Computed values

* HfTi₂Nb₂C₂N₃ [Imm2]: r2SCAN formation energy from the elements -1.37 eV per atom